First-principles data

We ran r2SCAN on BaMn3Se4 [P3121] and found that its volume is 30.3 Å³ per atom.
We ran r²SCAN+U on Cu₅FeSc₆O₁₃ [P3m1, #156] and found that its net moment is 0.00 μB per atom.
We ran r2SCAN on Mg₂MnNi₄Sn [I4/mmm, #139] and found that its net moment is 0.67 μB per atom.
We ran r2SCAN on the (11-21) surface of Mn3SiB [P-6m2] and found that its surface energy is 1.63 J/m².
We ran r2SCAN on InAlSi2S6 [R3] and found that its density is 3.02 g/cm³, its energy above competing phases is 47 meV/atom and its cohesive energy is 4.12 eV/atom.
We ran r²SCAN+rVV10 on the (114) surface plane of Cu₂FeAlTe₄ [P4̄m2, #115] and found that its surface energy is 0.50 J/m².
We ran r²SCAN+rVV10 on ScAs₃Se₆ [R3, #146] and found that its calculated least direct gap is 1.78 eV.
When In₂BiSb [P2/m, #10] is calculated with r²SCAN+rVV10, the volume is 36.6 Å³ per atom.